Task: estimate the r2SCAN+rVV10 result for the (100) face of Cu1 Ni1 O2 [C2/m] (4.8 Å thick) (remark: doubtful).
Answer: surface formation energy 1.0 J/m^2

Q: What does r2SCAN give for Pb substituting for Ga in Mg2Rh5GaB2 [P4/mbm] (1 in 4)?
A: The a-axis lattice constant is 9.417 Å, the c lattice constant is 2.926 Å, the average of the 8 shortest interatomic distances from the doping site is 2.669 Å and the relative change in volume per atom is 2.319 %.

Task: estimate the r2SCAN result for a (110)-cut slab of K1 Na2 P1 (around 8 Å in thickness, indices relative to the ordered structure's axes).
Answer: calculated band-gap energy 0.4 eV

Q: What does HSE06 give for the (101) face of Co3 Ni2 Pd1 [P4/mmm] (7.3 Å thick)?
A: The net magnetic moment μ is 1.3 Bohr magnetons per atom.

Q: What does r2SCAN give for Ag substituting for Pd (4-fold site) in Sc2IrPd3Si4 [C222] (1 in 9)?
A: The ΔE_sub is 2.0 eV.

Task: estimate the SCAN+rVV10 result for a Bi substitutional on Ti (Bi_Ti) in Pd1 Si1 Ti1 [Pnma] (1 in every 8 substituted).
Answer: ΔE_sub 4.5 eV

Q: What does PET-MAD-S 1.6 (machine-learned potential) give for NaSnF2Cl [P21/m]?
A: The polycrystalline shear modulus in the Voigt-Reuss-Hill approximation is 8.86 GPa, the Hill-averaged Young's modulus is 24.02 GPa, the polycrystalline Poisson's ratio ν (Hill average) is 0.355, the polycrystalline longitudinal elastic wave velocity vl is 3.253 km s⁻¹, the polycrystalline shear wave velocity is 1.542 km s⁻¹ and the Debye temperature (elastic) is 193.0 K.

Task: estimate the vdW-DF-cx result for the (010) face of Bi1 In3 Te1 [P21/m] (9.4 Å thick) (remark: doubtful: it includes the strain energy of another functional's geometry).
Answer: surface formation energy 0.4 J/m^2

Q: What does PBEsol give for the (001) face of Fr2 I4 Sn1 [I4/mmm] (9.6 Å thick)?
A: The E_vac − E_CBM is 3.3 eV.

Q: What does r2SCAN+SOC give for the (100) face of Au1 S2 Tl1 [P4/mbm] (7.4 Å thick)?
A: The calculated Eg (direct) is 1.094 eV.

Task: estimate the PET-OMat-S (machine-learned potential) result for Ge6 P1 Si14 Sn3 [P1] (large pair separation).
Answer: pair interaction energy (negative = attractive) 0.628 eV

Q: What does HSE06 give for NiAu3As8 [R-3]?
A: The density of states within about 0.4 eV of the Fermi energy is 0.349 states/eV per atom.

Q: What does r2SCAN give for a Zr substitutional on Hf (Zr_Hf) in Ag1 Hf1 Pd2 [P4/mmm] (1 in every 8 substituted)?
A: The density of states within about 0.4 eV of the Fermi energy is 0.338 states/eV per atom.

Task: estimate the PBEsol result for Ti4SiC2As [P-6m2].
Answer: lowest q = 0 optical phonon frequency ν_opt (minus sign if imaginary) 127.5 1/cm

Q: What does r2SCAN give for a neutral Hf vacancy defect (v_Hf) (site 1 of 2) in C6 Hf3 Nb1 Ta2 [P-1] (relative to the pure elements, supercell of 24 atoms)?
A: The energy of formation is 6.6 eV.

Task: estimate the LDA result for ordered In0.25Al0.75As0.125P0.125Sb0.75 [Cm] (remark: doubtful: it includes the strain energy of another functional's geometry).
Answer: excess enthalpy over a mechanical mixture of Pm InAl3AsSb3 and Pm InAl3PSb3 0.137 meV per atom